First-principles data

Compound  Symmetry  Case  Functional  Remark  Result
PdNiGe$_2$  Pmn2$_1$  (1 0 0) face, d$_{slab}$ = 7.0 Å  SevenNet-0 (machine-learned potential)  -  surface energy per unit area 0.86 J m-2
Ga<sub>2</sub>AlInAs<sub>2</sub>Sb<sub>2</sub>  Pm  -  HSE  doubtful: it includes the strain energy of another functional's geometry  mixing enthalpy with respect to Pm InGa$_3$As$_2$Sb$_2$ and Pm InAl$_3$As$_2$Sb$_2$ 1.292 meV per atom
Sc3Al2InN6  Cm  -  DFT-LDA  -  directionally averaged hole effective mass (harmonic mean) 0.362 m_0
cubic perovskite KMgH$_3$  -  neutral H vacancy (V$_{\mathrm{H}}$), 40-atom simulation cell  GGA-PBEsol  -  highest spin moment of any atom 0.017 μB
LiZn  -  thin (111)-oriented layer, thickness: approx. 14 Å  GGA-PBE  -  vacuum work function 2.93 eV
Mo3Te2Se4  -  sheet  PW91  -  valence band maximum below the vacuum level 5.12 eV
ScAlO3  R-3c  -  AM05  -  effective mass of electrons 2.00 m_0
PtCrSb$_2$  P$\bar{3}$m1  (10$\bar{1}$0) face, d$_{slab}$ = 10.7 Å  GGA-PBE  -  average DOS within approximately ±0.2 eV of the Fermi level 0.449 states/eV per atom; electron spin polarization in an energy window around E$_F$ 32.78 %; highest spin moment of any atom 3.761 μB
ordered In$_{0.5}$Ga$_{0.5}$Se  R3m  Si substitutional on Ga (Si$_{\mathrm{Ga}}$), sublattice concentration 1/7  PBE+D3(BJ)  -  a 3.900 angstrom; cell length c 24.26 angstrom; average distance from the dopant site to its 4 nearest neighbors 2.436 angstrom; per-atom volume change ΔV/V$_0$ -0.293 %
ordered Hg$_{0.5}$Zn$_{0.5}$S  P3m1  (11$\bar{2}$0) face, d$_{slab}$ = 5.9 Å  GGA-PBEsol  -  CBM depth below vacuum 4.17 eV
ordered Mg$_{0.5}$Zn$_{0.5}$O  P4/mmm  neutral O vacancy (V$_{\mathrm{O}}$) (next to 2 Mg and 4 Zn), 32-atom supercell, referenced to the pure elements  r²SCAN  -  formation enthalpy 5.33 eV
CuAuSn  I4/mmm  -  GGA-PBE  -  average DOS within approximately ±0.2 eV of the Fermi level 0.318 states/eV per atom